Simulation summary

NaLi3B4C4 (space group P-6m2)
functional: PBEsol
formation energy: -0.26 eV per atom

FeCoPt6Cu8 (space group P-1)
functional: r2SCAN+rVV10
formation energy: -0.11 eV per atom

Ni$_3$PtCo (space group R3m)
functional: r2SCAN
remark: doubtful: it includes the strain energy of another functional's geometry
formation energy: 0.03 eV per atom

ZnSn$_3$O$_4$ (space group Amm2)
functional: rVV10
formation energy: -1.35 eV per atom

AlGaSrS$_4$ (space group P4/nbm)
functional: PET-OMat-S (machine-learned potential)
formation energy: -1.31 eV per atom

Au3TaSe4 (space group P-43m)
functional: PET-OMat-S (machine-learned potential)
formation energy: -0.34 eV per atom

CuBiO2 (space group C2/m)
functional: AM05
remark: doubtful: it includes the strain energy of another functional's geometry
formation energy: -0.71 eV per atom

Mg4AgIn5 (space group P4/mmm)
functional: r2SCAN+SOC
remark: doubtful: it includes the strain energy of another functional's geometry
formation energy: -0.11 eV per atom

Ru$_2$CaSr$_3$O$_9$ (space group P2$_1$/c)
functional: r2SCAN
remark: not the ground state
formation energy: -2.35 eV per atom

BiBaLiI$_6$ (space group P312)
functional: r2SCAN
formation energy: -1.36 eV per atom

SnZnTi$_2$ (space group I4/mmm)
functional: MS1
remark: doubtful: it includes the strain energy of another functional's geometry
formation energy: -0.39 eV per atom

SnCdPb$_2$Te$_4$ (space group P2/m)
functional: r2SCAN
formation energy: -0.41 eV per atom